| crystal | symmetry | system | functional | result |
|---|---|---|---|---|
| ordered Cd0.2Zn0.8S | R3m | uniaxially strained by +2% along [0001] | DFT-PBEsol | orientationally averaged effective hole mass (harmonic average) 0.510 mₑ; strain energy per atom 2.724 meV per atom; axial stress under uniaxial loading (tensile positive) 2.303 GPa |
| wurtzite zinc monosulfide | - | - | PET-OMat-S (machine-learned potential) | lowest zone-centre optic mode frequency (negative when imaginary) 75.00 1/cm |
| C3 Ge2 | R3m | under biaxial strain of -1% in the (0001) plane | GFN1-xTB (tight binding) | volume per atom 11.2 Å³ per atom |
| TaC (tantalum(IV) carbide) | P-6m2 | at the lattice parameters of TaN | PET-MAD-S 1.6 (machine-learned potential) | lowest zone-centre optic mode frequency (negative when imaginary) 460.9 1/cm |
| Co2 Ge3 Pt4 | Amm2 | - | PET-OMat-S (machine-learned potential) | lowest zone-centre optic mode frequency (negative when imaginary) 50.11 1/cm |
| WMo | Cmmm | - | DFT-PBEsol | compression modulus 302 GPa |
| Br4 Fe1 Mn1 | - | 2D form, uniaxially strained in-plane by +4%, normal to a shortest lattice vector | DFT-PBE | N(E_F) 0.778 states/eV per atom; spin polarisation of the electronic states near the Fermi level -100 %; largest local spin magnetic moment μ_spin 4.435 μ_B |
| Co1 H2 O2 | P-3m1 | under biaxial strain of -1% in the (0001) plane | DFT-r2SCAN | magnetic moment 0.60 μB per atom |